DFT results

With r2SCAN, we obtain for ScAl3Ge3 in R-3 an unsigned quadrupole coupling constant (QCC) of Al of 1.83 MHz, a highest Al NQR frequency of 0.503 MHz, a main component V_zz of the EFG tensor at Ge of 5.13 ×10²¹ V/m², a Ge-site field-gradient asymmetry parameter of 0.80, an unsigned quadrupole coupling constant (QCC) of Ge of 24.3 MHz and a highest Ge NQR frequency of 3.83 MHz.
With r2SCAN+rVV10, we obtain for KBaAsS4 in P2_1/m an unsigned quadrupole coupling constant (QCC) of Ba of 40.9 MHz, a highest Ba NQR frequency of 20.5 MHz, a main component V_zz of the EFG tensor at As of 3.29 ×10²¹ V/m², an As-site field-gradient asymmetry parameter of 0.01, an unsigned quadrupole coupling constant (QCC) of As of 24.8 MHz and a highest As NQR frequency of 12.4 MHz.
Calculations on NbSbTe4 in Cmc2_1 with r2SCAN+rVV10 yield an unsigned quadrupole coupling constant (QCC) of Sb of 149 MHz and a highest Sb NQR frequency of 40.4 MHz.
Calculations on AcH(CN2) in P2_1/m with r2SCAN yield an unsigned quadrupole coupling constant (QCC) of H of 0.018 MHz and a highest H NQR frequency of 0.016 MHz.
Calculations on FeCoGaAl in Pmmm with r2SCAN yield an unsigned quadrupole coupling constant (QCC) of Al of 3.13 MHz and a highest Al NQR frequency of 0.833 MHz.
Calculations on Cs2CuHgCl6 in I4/mmm with r2SCAN+U+rVV10 yield an unsigned quadrupole coupling constant (QCC) of Cu of 55.9 MHz and a highest Cu NQR frequency of 27.9 MHz.
With r2SCAN, we obtain for Na2CrTi2Se6 in P-1 an unsigned quadrupole coupling constant (QCC) of Cr of 6.58 MHz, a highest Cr NQR frequency of 3.51 MHz, a main component V_zz of the EFG tensor at Ti of 2.10 ×10²¹ V/m², a Ti-site field-gradient asymmetry parameter of 0.86, an unsigned quadrupole coupling constant (QCC) of Ti of 12.5 MHz and a highest Ti NQR frequency of 2.47 MHz.
Calculations on Rb2KPb2F7 in C2/m with r2SCAN yield an unsigned quadrupole coupling constant (QCC) of K of 4.23 MHz, a highest K NQR frequency of 2.14 MHz, a main component V_zz of the EFG tensor at Pb of -10.1 ×10²¹ V/m² and a Pb-site field-gradient asymmetry parameter of 0.03.